Task: estimate the optB88-vdW//PBE0-D3(BJ) result for the gas-phase reaction Zr(N(CH3)2)3Cp → Zr(N(CH3)2)2Cp + N(CH3)2 (remark: not checked against measurements).
Answer: molar enthalpy of reaction at 298 K 344.0 kJ mol⁻¹